First-principles data

Calculations on C (carbon) (Fd-3m, No. 227) with optB88-vdW yield a relative energy vs. the P63/mmc polymorph of -31.00 meV/atom.

Calculations on BN (boron nitride) (P-6m2, No. 187) with non-SCC DFTB+LJ (tight binding) (remark: doubtful: it includes the strain energy of another functional's geometry) yield a relative energy vs. the P63/mmc polymorph of 3434 meV/atom.

With DFT (r2SCAN), we obtain for NbN (P63mc) (remark: doubtful: it includes the strain energy of another functional's geometry) a relative energy vs. the P63/mmc polymorph of 165.4 meV/atom.

Calculations on AlN (aluminum nitride) (F-43m, No. 216) with DFT (LDA) (remark: doubtful: it includes the strain energy of another functional's geometry) yield a relative energy vs. the P63/mmc polymorph of -68.01 meV/atom.

With DFT (r2SCAN), we obtain for rhombohedral indium monoselenide (remark: doubtful: it includes the strain energy of another functional's geometry) a relative energy vs. the P63/mmc polymorph of 1.20 meV/atom.